Computed values

Ca2La3Al2Si8 (Immm) by GGA-PBE -> net spin moment 0.00 μ_B/atom
Hg3SiO5 (P-1) by r2SCAN+rVV10 -> net spin moment 0.00 μ_B/atom
Li$_{3}$LaAs$_{2}$ (P$\bar{3}$m1, #164) by r²SCAN -> net spin moment 0.00 μ_B/atom
MgCu (Pm-3m) by r²SCAN -> net spin moment 0.00 μ_B/atom
RaMg$_{2}$Bi$_{2}$ (P$\bar{3}$m1, #164) by r2SCAN+rVV10 -> net spin moment 0.00 μ_B/atom
Na$_{3}$Er$_{2}$Cl$_{9}$ (R32, #155) by r²SCAN (remark: 4f moments left out) -> net spin moment 0.00 μ_B/atom
AuPS$_{4}$ (C2, #5) by optB86b-vdW -> net spin moment 0.00 μ_B/atom
CuCr$_{2}$O$_{7}$ (C2/c, #15) by r2SCAN+U -> net spin moment 0.10 μ_B/atom
HfReSi$_{2}$ (Pbam, #55) by r²SCAN -> net spin moment 0.00 μ_B/atom
CeAlSi$_{2}$ (P$\bar{3}$m1, #164) by r²SCAN (remark: the magnetic order is undecided) -> net spin moment 0.25 μ_B/atom
Ba2SrTeO6 (C2/m) by r²SCAN -> net spin moment 0.00 μ_B/atom
OsSi (Pm-3m) by GGA-PBE -> net spin moment 0.00 μ_B/atom